DFT results

Cr4AuGaC2 (P-6m2), (11-20) surface, 4.3 Å film
functional: PBEsol+DMFT
largest screened d-shell local moment in the paramagnetic phase: 1.356 Bohr magnetons
largest instantaneous d-shell magnetic moment: 2.368 Bohr magnetons
quasiparticle mass renormalization: 2.089